Simulation summary

According to PBEsol+DMFT, NiCo5Ge3 [P63/mcm] (at 2 GPa) has a max. long-lived d moment (PM state) of 0.354 μB, a largest instantaneous d-shell moment m$_{inst}$ of 1.450 μB and a quasiparticle mass enhancement of 1.599.